Computed values

[RPBE on r²SCAN geometries] cobalt disilicide in Fm-3m, Y incorporated on the Si sublattice, chemical-potential range limited by precipitation of the pure elements or by vacancies forming spontaneously, without other compounds as competing phases (remark: not checked against measurements): solution energy (Co-rich, Y from bulk Y) = 1.25 eV, solution energy (Si-rich, Y from bulk Y) = 1.87 eV
[LC-ωPBE-D3(BJ)/SMD//B3LYP-D4] the aqueous cleavage of the Ge-O bond of Ge(OH)F2-OGe(OH)3 (a cluster model of GeO2) by H3PO4, 3 further explicit waters, etchant at 1 mol/L, associative path (remark: this method missed its lab check): Gibbs energy of the fourth intermediate relative to the separated reactants (adduct, 25 °C) = -3.6 kJ/mol
[LAK with a full core hole on r²SCAN geometries] a-In–Ga–Zn–O with cation ratio In:Ga:Zn = 1:2:1, O atom (of a hydroxyl; neighbours Ga at 2.03 Å (which has 5 O), Zn at 2.04 Å (4 O), In at 2.16 Å (6 O); H at 0.994 Å; 0.99 Å from the defect) at interstitial H (charge +1; as a hydroxyl; nearest metals Zn at 2.4 Å, Ga at 2.5 Å, In at 2.7 Å, Zn at 2.8 Å and Zn at 2.9 Å), 1 eV smearing, energy calibration from the experimental ZnO peak position (remark: not checked against measurements; a learned potential made the glass): peak cross-section of the O K-edge absorption (1st of 3 peaks) = 1.18 Mb, peak cross-section of the O K-edge absorption (2nd of 3 peaks) = 1.31 Mb, peak cross-section of the O K-edge absorption (3rd of 3 peaks) = 1.01 Mb
[r²SCAN] low-density a-InGaZnO4 (ρ = 5.53 g/cm³), O atom (bonded to 1 In, 1 Ga and 1 Zn; 2.57 Å from the defect) at an O vacancy holding two H (charge 0; as two H on metals; the missing O was bonded to 3 In and 1 Ga; nearest metals Ga at 1.9 Å, In at 2.3 Å, In at 2.4 Å, In at 2.8 Å and Zn at 3.3 Å) (remark: such values missed their lab check; a learned potential made the glass; includes a lasting rearrangement of the glass): quadrupole coupling C_Q of ¹⁷O = 4.88 MHz, field-gradient asymmetry η = 0.26
[r²SCAN] hafnium nitride in Fm-3m, under [111] uniaxial tensile stress (remark: not checked against measurements; approximate; only a few wavevectors were tested): true stress at the first instability (by a soft phonon) = 58.5 GPa, engineering tensile strain at the first instability = 18.7 %
[r²SCAN+rVV10//rev-vdW-DF2] reaction MoHCp(CO)3* → MoCp(CO)3* + H* on Mo(110) precovered with 9.1 CO per nm², in-plane cell area 1.75 nm² (remark: the same calculation in rev-vdW-DF2 missed its lab check on clean surfaces' barriers): activation barrier from the adsorbed reactant = 0.10 eV, energy of the transition state less that on the clean surface, both relative to the gas = 1.48 eV
[PBEsol ΔSCF on r²SCAN+rVV10 geometries] (101) surface of α-cristobalite SiO2 with a single-silanol density of 4.9 nm⁻², O atom (in C4H13N2OSi; bonded to H and Si; accepting an H bond from O, donating an H bond to O) of the adsorbed product of the step O-SiH(NMe2)2* + H2O2 → O-Si(NMe2)2(OH)* + H2O (earlier: SiH(NMe2)3 binds at O-H and loses NMe2 as HNMe2), areal coverage of 0.61 per square nanometer (remark: not checked against measurements; the product may have lower forms): core-level O 1s binding-energy shift (relative to O bonded to H and O in gaseous H2O2) = -2.47 eV
[LDA] Ruddlesden-Popper Ba4Hf3O10, (001) film at -2% biaxial strain, space group Cmce, the ideal Ruddlesden-Popper cell's axes a ≤ b, single domain at 0 K and fixed strain (remark: not checked against measurements): permittivity between fields of ±1 MV/cm (normal to the film) = 27.0, polarization induced by 1 MV/cm (normal to the film) = 2.30 μC/cm², energy density stored at 1 MV/cm (normal to the film) = 1.15 J/cm³
[ωB97M-V/C-PCM//B3LYP-D4] HF2⁻/NH4⁺ attack on the Si–N bond of Si(OSiH3)3–NHSiH3 (SiON cluster model) in water, 3 more waters included explicitly, 1 mol dm⁻³ etchant with its components already associated, proceeds associatively (remark: this method missed its lab check; the change with temperature is unreliable; ωB97M-V's Si-N barriers are far below those from measured etch rates): log10 of the Eyring rate per bond in s⁻¹ (80 °C, 1 mol/L of preassociated etchant) = 2.0
[r²SCAN] a-Ga-Zn-O (cation ratio Ga:Zn = 1:5), O atom (bonded to 4 Zn; 3.45 Å from the defect) at an O vacancy (charge +2; the missing O was bonded to 1 Ga and 2 Zn; nearest metals Zn at 2.0 Å, Zn at 2.7 Å, Ga at 2.7 Å, Zn at 2.8 Å and Zn at 3.0 Å) (remark: such values missed their lab check; a learned potential made the glass; includes a lasting rearrangement of the glass): quadrupole coupling C_Q of ¹⁷O = 2.10 MHz, field-gradient asymmetry η = 0.13
[r²SCAN] amorphous In-Ga-Zn oxide (In:Ga:Zn = 3:2:1), H atom (neighbours In at 1.89 Å (which has 4 O), In at 2.15 Å (5 O), In at 2.32 Å (5 O), In at 2.44 Å (5 O); nearest O at 2.56 and 2.60 Å) at an O vacancy holding one H (charge +1; as H on metal; the missing O was bonded to 4 In; nearest metals In at 2.0 Å, In at 2.2 Å, In at 2.2 Å, In at 2.3 Å and Ga at 3.3 Å) (remark: such values missed their lab check, which had only other elements; a learned potential made the glass): quadrupole coupling C_Q of ²H = 0.037 MHz, field-gradient asymmetry η = 0.22
[r²SCAN] Ta-doped α-Ga2O3 (space group R-3c), 1.56% Ta on the Ga sublattice, 6.5×10²⁰ cm⁻³, periodic neutral dopants, r2SCAN lattice of the undoped material, dopant site symmetry 1, SOC not included (remark: not checked against measurements; another form is close in energy, and other methods may prefer it): Fermi level above the conduction band edge (undoped host with as many electrons in rigid bands) = 0.883 eV, density of states at the Fermi level (undoped host with as many electrons in rigid bands) = 1.3e+21 per eV per cm³
[r²SCAN+rVV10] a-HfO2 with 6.7 surface OH sites per nm², band of the antisymmetric Hf-O stretch of O bonded to two Hf (one mode per cell) at the reacting site before the step O-HfCl3* + H2O → O-HfCl2(OH)* + HCl (earlier: HfCl4 binds at O-H and loses Cl as HCl), in-plane cell area of 1.2 nm² (remark: not checked against measurements; one small patch, and a learned potential made the glass): infrared intensity (per cell, field normal to the surface) = 32 km/mol
[r²SCAN on HSE06 geometries] wurtzite AlN in P63mc, Hf on Al's site next to Mg on Al's site, charge -1, spin 1/2, about Cs symmetry, nucleus: Al with 4 N at 1.89 to 1.93 Å, 2.98 Å from the atom with the most spin, mean of 2 alike (remark: the isotropic part lacks core polarization): isotropic ²⁷Al hyperfine coupling a = 14.6 MHz, axial ²⁷Al hyperfine coupling b (A∥ = a + 2b) = 7.98 MHz
[HSE06] wurtzite GaN in P63mc, Fe on Ga's site next to a vacancy of N, net spin 5 μB at charge +3 and 4 μB at charge +2, in a metastable form at charge +3 (remark: one charge would lose its carrier to a band): mass-weighted displacement ΔQ between the charge states (+3/+2) = 1.82 amu^½ Å, largest displacement of an atom between the charge states (+3/+2) = 0.11 Å
[r²SCAN on r²SCAN+rVV10 geometries] vitreous TiSi2O6, one CH4 molecule, energetically preferred site in one glass model, centered 3.2 Å from the nearest atom of the unperturbed network, closest approach H–O at 2.72 Å (remark: not checked against measurements; a learned potential made the glass): solution energy (from the free gas, negative if bound) = -0.12 eV
[r²SCAN] TiAlN2 (titanium aluminum nitride) in I41/amd, S_i diffusion, ground state S on a N site with the N kicked out, highest saddle point for 3D migration, S coordinated by 2 N, 1 Al and 1 Ti, host Al displaced from lattice sites: Bader charge of S = -0.21 e, Bader volume of S = 11.4 Å³
[LAK on r²SCAN geometries] InGaZnO4 (R3m) with Ce on 11.1% of the In sites (1.4×10²¹ cm⁻³), crystal with Ga and Zn in separate layers, periodic array of neutral dopants, at the undoped r2SCAN lattice, no spin-orbit coupling (remark: not checked against measurements; dopant states pin the Fermi level, so the carrier count is an estimate): band velocity relative to the undoped band's (corrected for the array's band folding, conduction band, at the level that 0.5 electrons per dopant would reach) = 0.98, spectral weight kept by the unfolded band (conduction band, at the level that 0.5 electrons per dopant would reach) = 90 %, share of the band on Ce (conduction band, at the level that 0.5 electrons per dopant would reach) = 3.1 %, share of the band on the replaced atom before doping (conduction band, at the level that 0.5 electrons per dopant would reach) = 3.0 %
[HSE06] ordered Hf0.5Zr0.5O2 in Pc, defect pair of C incorporated on the O sublattice and Sr incorporated on the Hf sublattice, polar orthorhombic phase, Hf and Zr in alternate (001) planes, charge +1, spin 1/2, on the O site with 2 Hf and 2 Zr at a mean 2.19 Å, about C1 symmetry, nucleus: Zr with 6 O at 2.03 to 2.31 Å and 1 C at 2.28 Å, 2.28 Å from the atom with the most spin (remark: this charge is never the stable one; the isotropic part lacks core polarization): axial ⁹¹Zr hyperfine coupling b (A∥ = a + 2b) = -12.3 MHz
[r²SCAN + Landauer transport] Ni at the (20-21)[1-210] symmetric tilt grain boundary in hcp Ru, Ru-site substitution, solute areal density 1.39 nm⁻² (remark: this method missed its lab check on pure metals' clean boundaries; may not be converged): specific resistance added to the clean boundary's = 0.031 fΩ m², specific resistance = 0.497 fΩ m², mean electron reflection probability = 42.8 %, Landauer conductance per area = 0.8605 ×10¹⁵ S/m²
[r²SCAN] diamond-cubic germanium in Fd-3m, defect pair of a substitutional Si dopant and a substitutional Si dopant, at the experimental lattice parameters, charge state 0: Bader charge of Ge (mean over 6 atoms 3.0 Å from the defect's centre) = -0.09 e, Bader charge of Ge (mean over 8 atoms 4.2 Å from the defect's centre) = 0.00 e, Bader charge of Ge (mean over 2 atoms 5.0 Å from the defect's centre) = 0.00 e
[r²SCAN + Landauer transport] twin boundary in MoP (WC-type, twin plane (31-43)) (remark: this method missed its lab check on pure metals' clean boundaries): specific resistance = 1.93 fΩ m², mean electron reflection probability = 56.4 %, Landauer conductance per area = 0.2924 ×10¹⁵ S/m²
[r²SCAN] a-In–Ga–Zn–O with cation ratio In:Ga:Zn = 1:3:6, Zn atom (bonded to 4 O; 2.60 Å from the defect) at interstitial H (charge -1; as H on metal; nearest metals Zn at 1.6 Å, Zn at 1.8 Å, Zn at 2.6 Å, Ga at 2.9 Å and Ga at 3.4 Å) (remark: such values missed their lab check; a learned potential made the glass; usually not the lowest form at this charge; includes a lasting rearrangement of the glass; the sign means little, as η is near 1): quadrupole coupling C_Q of ⁶⁷Zn = -35.1 MHz, field-gradient asymmetry η = 1
[rev-vdW-DF2] SiH2Cl2 adsorbed on Si-terminated NbSi2(10-12) precovered with 3.9 N(CH3)2 per nm², 1.53 nm² cell (remark: this method missed its lab check on clean surfaces; an adsorbed state may be short-lived; it may split as it lands): adsorption energy (negative if bound) = -0.36 eV
[r²SCAN] additional O atom in a-Ru50Ti50, cell-averaged, highest barrier point of the easiest cell-spanning diffusion path (remark: a learned potential made the glass): distance from O to the nearest host atom = 1.95 Å, coordination number of O = 4.7
[LAK on r²SCAN geometries] a-In-Ga-O (cation ratio In:Ga = 1:1), O atom (bonded to 4 Ga; 2.57 Å from the defect) at an O vacancy with one H 3.7 Å away (charge -1; as H on metal; the missing O was bonded to 1 In and 2 Ga; the metals nearest to the vacant site are In at 1.5 Å, In at 2.0 Å, In at 2.4 Å, In at 3.3 Å and Ga at 3.3 Å) (remark: such values missed their lab check; a learned potential made the glass; it may ionize in a larger cell; metals trap two of the electrons, and in HSE06 such forms are almost never as stable as charge +1): quadrupole coupling C_Q of ¹⁷O = 3.00 MHz
[optB88-vdW//rev-vdW-DF2] reaction Ti(CH3)2Cp2(g) + 2 SiH4(g) → TiSi2(s) + 4 C2H2(g) + 4 CH4(g) (remark: this method missed its lab check, putting depositions too far uphill): electronic reaction energy = 4.75 eV, reaction free energy with each gas at 1 bar (200 °C) = 1.19 eV, reaction free energy with each gas at 1 bar (300 °C) = 0.43 eV, reaction free energy with each gas at 1 bar (400 °C) = -0.33 eV
[r²SCAN with a full core hole] a-In–Ga–Zn–O with cation ratio In:Ga:Zn = 2:3:1, O atom (neighbours Ga at 1.81 Å (which has 4 O), Ga at 1.87 Å (4 O), Zn at 1.92 Å (4 O); 2.65 Å from the defect) at an O vacancy (charge 0; the missing O was bonded to 1 In, 2 Ga and 1 Zn; nearest metals In at 1.6 Å, Ga at 1.7 Å, Ga at 2.3 Å, Zn at 2.8 Å and Ga at 3.4 Å), 1 eV smearing, energy calibration from the experimental ZnO peak position (remark: such values missed their lab check; a learned potential made the glass): onset of the O K-edge absorption (where the cross-section reaches 0.25 Mb) = 532.45 eV, centroid of the O K-edge absorption (over 528 to 548 eV) = 538.82 eV, peak energy of the O K-edge absorption (1st of 3 peaks) = 534.7 eV, peak energy of the O K-edge absorption (2nd of 3 peaks) = 536.6 eV, peak energy of the O K-edge absorption (3rd of 3 peaks) = 545.1 eV
[PBEsol + harmonic transition-state theory on rescaled r²SCAN geometries and vibrations] trinickel silicide in Pm-3m, I_i diffusion, I on the Si sublattice in equilibrium, displaced Si ejected, ambient 1 bar of I2, dilute-limit, compound formation neglected (remark: not checked against measurements; the lowest interstitial has a host atom off its site, which may take a high barrier to reach; the whole cell distorts with the interstitial, so it may depend much on the cell's size; the small cell strains the interstitial, raising its energy; the small cell strains the saddle, raising its energy; one saddle of the network is mostly a move of host atoms, with an assumed prefactor; a lower path may have been missed; reaching this path from the most stable site may cost more): log10 of the permeability in atoms/(m s) (100 °C) = -108.9, log10 of the permeability in atoms/(m s) (400 °C) = -52.7, log10 of the permeability in atoms/(m s) (800 °C) = -26.6
[HSE06 on r²SCAN geometries] a-Ga-Zn-O (cation ratio Ga:Zn = 1:2), O atom (bonded to 1 Ga and 2 Zn at 1.81 to 1.93 Å) (the higher in coupling of 2 such), sample 7, generated by quenching, no defect introduced (remark: such values missed their lab check; a learned potential made the glass): quadrupole coupling C_Q of ¹⁷O = 5.11 MHz
[HSE06 on r²SCAN+rVV10 geometries] polar o-HfO2 with 6.25% of the cations replaced by Ba and 3.12% of the O sites left vacant as compensation, (111) film, ε_xx = ε_yy = +2%, single SQS cell (Hf30Ba2O62) (remark: not checked against measurements): calculated band gap (counting any defect levels) = 5.54 eV
[r²SCAN on r²SCAN+rVV10 geometries] bare (111) face of Cu2O, O atom (bonded to C, and to Cu of the surface; accepting an H bond from O) of intact adsorbed acetylacetone (enol), areal coverage of 0.81 per square nanometer (remark: another termination may be more stable; the surface is metastable, as it has a lower form; includes a rearrangement of the slab; less sure, as electrons probably drifted into a level that the hole pulls down): Bader charge of O (with the core hole, counting its charge) = -0.74 e, adsorbate's gain of Bader electrons with the core hole (which overstates the charge transfer) = 0.22